Calculated properties

Within rev-vdW-DF2, the saddle point for Cl migration into the Si-terminated (10-12) surface of TaSi2 (1.0 × 10¹⁴ Cl atoms/cm², between the preferred subsurface site in the top 2.15 Å and the preferred site 2.15–4.3 Å deep) (remark: rough, as the saddle is mainly a motion of other atoms; the saddle leads to a state with a displaced host atom) is found to have a vibrational frequency of Cl in the fixed host (lower of two modes across the path) of 250 cm⁻¹ and a vibrational frequency of Cl in the fixed host (higher of two modes across the path) of 448 cm⁻¹.